1. SnSi7C2 (Imm2): HSE06 calculated band gap 0.00 eV
2. CdZn3SiO6 (R3m): GW (G₀W₀@HSE06) calculated band gap 2.13 eV
3. SnPtSe4 (C2/m): LDA median energy of the optical transitions 2.431 eV
4. Ru4CoAu4 (I4/mmm), biaxially strained by -3.6% in the (100) plane: PBEsol volume 14.4 Å³ per atom
5. Hf2Co6C (Fm-3m), ↑↓↑↓ spin stacking of (111) planes: r²SCAN (remark: doubtful: it includes the strain energy of another functional's geometry) energy relative to the ferromagnetic start 33.47 meV per Co atom
6. BaHgAsF (P4/nmm): PET-MAD-S 1.6 (machine-learned potential) lowest optical phonon at the zone centre (negative if imaginary) 29.50 cm⁻¹
7. TiSnSe2Te2 (P2/m): HSE06+D3(BJ) calculated band gap 0.00 eV
8. Y2SeO6 (I-42m), biaxially strained by -3% in the (110) plane: TPSSh calculated band gap 4.82 eV